Formula & System & Theory & Remark & Gallium-71 quadrupolar coupling C_Q [MHz] \\
\hline
a-InGaZnO₄ (cooling rate 270 K/ps) & Ga atom (bonded to 5 O; 3.53 Å from the defect) at an O vacancy holding two H (charge 0; as two H on metals; the missing O was bonded to 3 Zn; nearest metals Zn at 1.6 Å, Zn at 2.1 Å, Zn at 2.3 Å, Zn at 3.1 Å and In at 3.7 Å) & HSE06 on r2SCAN geometries & such values missed their lab check; a learned potential made the glass & 13.6 \\